Calculated properties

Task: estimate the r2SCAN on HSE06 geometries result for the (Hf_In + Zn_In) complex in cubic In2O3 (charge +1, spin 1/2, on the In site with 6 O at a mean 2.19 Å and the In site with 6 O at a mean 2.19 Å, about C1 symmetry, nucleus: In with 6 O at 2.12 to 2.34 Å, 4.77 Å from the atom with the most spin) (remark: a lower, rearranged state exists; the isotropic part lacks core polarization).
Answer: indium-115 isotropic HFC constant -127 MHz and anisotropic ¹¹⁵In hyperfine interaction constant b (A∥ = a + 2b) 2.16 MHz

Task: estimate the DFT-HSE06 result for C on P's site next to P on In's site in zinc-blende InP (F-43m) (charge 0, spin 1/2, about Cs symmetry, nucleus: In with 4 P at 2.56 to 2.57 Å, 6.57 Å from the atom with the most spin) (remark: the isotropic part lacks core polarization).
Answer: indium-115 isotropic HFC constant 84.9 MHz and anisotropic ¹¹⁵In hyperfine interaction constant b (A∥ = a + 2b) 3.11 MHz